Simulation summary

Within LDA, Rb3FeH6 [No. 225] is found to have a K_0 of 27 GPa.
Ti2RuNi2Ag5 [P4/mmm] was studied in PET-OMat-S (machine-learned potential), where its K_0 equals 118 GPa.
Within r²SCAN, InGaAl5Sb7 [R3m] is found to have a K_0 of 53 GPa.
Within PBEsol, SrO6Br2 [No. 15] is found to have a K_0 of 30 GPa.
Ni2Cu7 [No. 71] (in the Ag2Cu7 lattice) was studied in PBEsol, where its K_0 equals 70 GPa.
Hf6CO2 [No. 162] was studied in PBEsol, where its K_0 equals 182 GPa.
Within MACE-MPA-0 (machine-learned potential), Ti4Co [No. 72] is found to have a K_0 of 109 GPa.
Within PET-OMat-S (machine-learned potential), Co3Ga2Sn2 [No. 166] is found to have a K_0 of 124 GPa.
Ti2Cu2Co2ZnAl [No. 115] was studied in PBEsol, where its K_0 equals 172 GPa.
Cu2Sn3Pb [No. 224] was studied in r²SCAN, where its K_0 equals 69 GPa.
Nb2W4Mo3 [No. 164] was studied in SevenNet-0 (machine-learned potential), where its K_0 equals 266 GPa.
ordered Cd0.75Hg0.25Se0.25S0.75 [No. 1] was studied in Stillinger-Weber (force field), where its K_0 equals 60 GPa.
CuAlSe2 [No. 84] was studied in PBEsol, where its K_0 equals 14 GPa. Measurements on CuAlSe2 (chalcopyrite, I-42d) find a bulk modulus of 84 GPa.
Within rev-vdW-DF2, Mn2GeBr6 [No. 162] is found to have a K_0 of 20 GPa.
Within PET-OMat-S (machine-learned potential), Ru3Al5 [No. 12] is found to have a K_0 of 167 GPa.
CdZn5S4Te2 [No. 146] was studied in Stillinger-Weber (force field), where its K_0 equals 84 GPa.